DFT results

## Sn3S2Se (Cmcm)
r²SCAN results
mean atomic volume: 26.3 Å³/atom